Within r²SCAN, As substituting for Se (site 2 of 2) in LaCu2BiO2Se2 (P4mm) (1 in 8) (remark: doubtful) is found to have a net magnetic moment of the simulation cell (spin only) of 0.333 μB and a largest local magnetic moment (spin contribution) of 0.040 μB. Al₆Au₂Ba₂Si₃ (I4mm) was studied in HSEsol, where its mean density of states in a window of roughly ±0.4 eV centred on EF equals 0.264 states/eV per atom. The (11-20) surface of Ti2VMoC4 (R3m) (4.5 Å film) was studied in HSE06, where its calculated band gap Eg equals 0.00 eV. Within M11, ZrKSe₂F (P2₁/m) is found to have a calculated largest gap near EF of 6.768 eV and a calculated ε(lowest unoccupied) − ε(highest occupied) of 6.768 eV.